Relaxed structures from a DFT study of Ag substituting for Al at the Σ5 (310)[001] symmetric tilt grain boundary in L12 Al3Sc

They can include metastable forms and reference structures, such as a clean host or a free molecule. Learned potentials proposed many of the starting structures, and made any amorphous part.

A bicrystal and its third vector (AgAl131Sc44), relaxed in r2SCAN:
176
Lattice="8.1732 0 0 4.0866 12.923 0.0112 0.0001 0.0252 29.123" pbc="T T T"
Al 3.064 8.681 0.648
Al 7.152 8.681 0.648
Al 3.065 2.185 0.863
Al 7.151 2.185 0.863
Al 1.021 0.282 1.243
Al 5.108 0.28 1.243
Al 5.108 6.671 1.206
Al 9.194 6.671 1.208
Al 3.065 4.718 1.861
Al 7.151 4.718 1.861
Sc 7.151 11.265 1.944
Sc 11.238 11.265 1.944
Al 5.108 9.311 2.428
Al 9.194 9.311 2.43
Al 1.021 2.927 2.501
Al 5.108 2.925 2.501
Sc 3.065 7.358 3.214
Sc 7.151 7.358 3.214
Al 3.064 0.919 3.251
Al 7.152 0.919 3.252
Al 5.108 11.907 3.849
Al 9.194 11.907 3.849
Al 5.108 5.432 3.854
Al 9.195 5.433 3.855
Sc 3.065 3.519 4.534
Sc 7.151 3.519 4.534
Al 7.152 9.949 4.487
Al 11.237 9.949 4.487
Al 1.021 1.564 5.149
Al 5.108 1.565 5.149
Al 5.108 8.015 5.146
Al 9.194 8.015 5.145
Al 3.064 6.082 5.81
Al 7.151 6.082 5.81
Sc 7.151 12.544 5.784
Sc 11.238 12.544 5.784
Al 5.108 10.596 6.431
Al 9.194 10.597 6.429
Al 5.108 4.153 6.466
Al 9.194 4.152 6.467
Al 3.065 2.204 7.107
Al 7.151 2.204 7.107
Sc 3.064 8.655 7.104
Sc 7.151 8.655 7.104
Al 1.021 0.269 7.728
Al 5.108 0.264 7.731
Al 5.108 6.72 7.74
Al 9.194 6.721 7.738
Sc 3.064 4.786 8.415
Sc 7.152 4.786 8.415
Al 7.154 11.243 8.366
Al 11.236 11.243 8.366
Al 5.108 9.287 9.041
Al 9.195 9.289 9.041
Al 1.021 2.845 9.061
Al 5.108 2.845 9.063
Sc 3.063 0.89 9.67
Sc 7.153 0.89 9.67
Al 3.063 7.357 9.739
Al 7.153 7.357 9.739
Al 5.108 11.896 10.295
Al 9.194 11.894 10.308
Al 5.108 5.464 10.356
Al 9.195 5.466 10.358
Sc 7.152 9.955 10.905
Sc 11.237 9.955 10.905
Al 3.065 3.438 11.006
Al 7.151 3.438 11.006
Al 1.021 1.512 11.647
Al 5.108 1.515 11.643
Al 5.108 8.055 11.744
Al 9.195 8.07 11.761
Al 7.158 12.476 12.31
Al 11.231 12.476 12.31
Sc 3.064 6.019 12.368
Sc 7.152 6.019 12.368
Al 5.108 4.03 12.678
Al 9.195 4.03 12.674
Al 5.108 10.668 12.773
Al 9.194 10.653 12.818
Sc 3.066 2.231 13.791
Sc 7.149 2.231 13.791
Al 1.021 0.194 14.024
Al 5.108 0.184 14.04
Sc 3.096 8.938 14.114
Sc 7.12 8.938 14.114
Al 5.108 6.813 14.185
Al 9.195 6.835 14.182
Al 5.108 4.275 15.208
Al 9.194 4.281 15.203
Al 5.108 10.76 15.415
Ag 9.194 10.789 15.491
Al 3.062 6.297 15.772
Al 7.153 6.297 15.772
Al 7.14 12.68 15.812
Al 11.249 12.68 15.812
Al 5.108 8.246 16.415
Al 9.195 8.248 16.402
Sc 1.021 1.706 16.506
Sc 5.108 1.702 16.502
Al 3.063 3.657 16.987
Al 7.153 3.656 16.988
Al 7.119 10.047 17.066
Al 11.27 10.048 17.066
Sc 5.108 5.612 17.771
Sc 9.195 5.613 17.772
Al 5.108 12.049 17.813
Al 9.195 12.069 17.827
Al 3.065 1.066 18.411
Al 7.15 1.066 18.411
Al 3.066 7.546 18.396
Al 7.15 7.546 18.396
Al 1.021 3.026 19.044
Al 5.108 3.025 19.045
Sc 5.108 9.452 19.105
Sc 9.195 9.457 19.079
Al 3.063 4.957 19.703
Al 7.152 4.957 19.702
Al 7.153 11.407 19.706
Al 11.236 11.407 19.705
Sc 1.021 0.433 20.35
Sc 5.108 0.433 20.352
Al 5.108 6.891 20.367
Al 9.195 6.896 20.365
Al 3.066 2.378 20.99
Al 7.149 2.378 20.99
Al 3.061 8.822 21.021
Al 7.155 8.822 21.021
Sc 5.108 4.319 21.664
Sc 9.195 4.316 21.663
Al 5.108 10.768 21.665
Al 9.195 10.767 21.66
Al 3.064 6.254 22.295
Al 7.152 6.254 22.295
Al 7.152 12.705 22.287
Al 11.237 12.705 22.287
Al 1.021 1.732 22.925
Al 5.108 1.732 22.924
Sc 5.108 8.189 22.973
Sc 9.195 8.188 22.976
Al 3.064 3.684 23.598
Al 7.152 3.684 23.598
Al 7.151 10.131 23.617
Al 11.238 10.131 23.617
Sc 5.108 12.084 24.224
Sc 9.195 12.084 24.226
Al 5.108 5.619 24.295
Al 9.195 5.618 24.296
Al 3.065 1.079 24.854
Al 7.151 1.079 24.854
Al 3.065 7.511 24.913
Al 7.151 7.511 24.913
Sc 1.021 3.02 25.463
Sc 5.108 3.02 25.461
Al 5.108 9.538 25.563
Al 9.195 9.539 25.564
Al 7.151 11.457 26.2
Al 11.238 11.457 26.2
Al 3.064 4.916 26.314
Al 7.152 4.916 26.314
Al 1.021 0.498 26.87
Al 5.108 0.499 26.872
Sc 5.108 6.956 26.918
Sc 9.195 6.957 26.918
Al 3.065 8.942 27.237
Al 7.151 8.942 27.237
Al 3.064 2.312 27.34
Al 7.151 2.312 27.34
Sc 5.108 10.748 28.347
Sc 9.195 10.748 28.345
Al 7.152 12.791 28.578
Al 11.238 12.791 28.578
Sc 5.108 4.045 28.694
Sc 9.195 4.043 28.696
Al 3.064 6.176 28.742
Al 7.152 6.176 28.742
